Calculations on SrMgPd4Sb2 (space group R-3m) with DFT (r2SCAN) yield a volume of 20.3 Å^3/atom.